Within DFT-PBEsol, the NbW3(0 1 0) surface (#65) (slab thickness = 4.5 Å) is found to have an electron work function of 4.66 eV.
Within DFT-PBE, SrZrIn6 (P4/mmm) is found to have a bulk modulus B_0 of 47 GPa.
the RuNiGeSi(0 0 1) surface (#11) (slab thickness = 12.9 Å) was studied in DFT-PBE, where its mean NN distance equals 2.352 angstrom, its z_max − z_min of the slab's atomic positions equals 11.94 angstrom and its min. internuclear distance equals 2.275 angstrom.
the CdZnTe2(11-20) surface (#160) (slab thickness = 4.4 Å) was studied in PBE0@PBE, where its ionization energy equals 6.24 eV.
the RuCoNi(11-20) surface (#156) (slab thickness = 3.8 Å) was studied in vdW-DF-cx, where its electron work function equals 4.10 eV.
Within DFT-PBEsol, the CsCuCl2Br(1 0 0) surface (#63) (slab thickness = 7.2 Å) is found to have a CBM depth below vacuum of 5.18 eV.
A sheet of MgPb3I8 (P2/m) (2 layers) was studied in revPBE+D3(BJ), where its CBM effective mass equals 0.30 mₑ.
The (110) surface of LiI (Fm-3m) (4.3 Å film) was studied in DFT-PBE, where its mean NN distance equals 2.691 angstrom, its z_max − z_min of the slab's atomic positions equals 2.471 angstrom and its min. internuclear distance equals 2.691 angstrom.
the MoSiC2(10-10) surface (#186) (slab thickness = 8.0 Å) was studied in DFT-PBEsol, where its computed bandgap energy equals 0.00 eV.
Within HSE06@PBE, the GeSiO4(0 0 1) surface (#14) (slab thickness = 9.4 Å) is found to have an ionization energy of 8.54 eV.
Within MACE-MPA-0 (machine-learned potential), CdAl2SO3 (R-3m) is found to have a v_t (polycrystal) of 3.101 km/s and a Debye temperature from elastic constants of 447.5 K.
Within DFT-PBE, NbNiSi (F-43m) is found to have an enthalpy of formation of -0.38 eV atom⁻¹.
K6Cl5Br (#12) was studied in DFT-PBEsol, where its bulk modulus B_0 equals 18 GPa.
the BaMnCoAs2(1 0 0) surface (#119) (slab thickness = 4.0 Å) was studied in DFT-PBE, where its near-Fermi-level density of states (DOS, window half-width ≈ 0.2 eV) equals 0.726 states/eV per atom, its spin polarization near the Fermi level equals -36.71 % and its largest atomic spin magnetic moment equals 3.406 μ_B.
Substitutional In on the Si site (next to 4 Ge) in Si4CGe3 (#160) (x_In = 6.25%) was studied in DFT-r2SCAN, where its near-Fermi-level density of states (DOS, window half-width ≈ 0.4 eV) equals 0.106 states/eV per atom.
Within DFT-PBE, Ni3Ag3Sn2 (P-4m2) is found to have an enthalpy of formation of 0.00 eV atom⁻¹.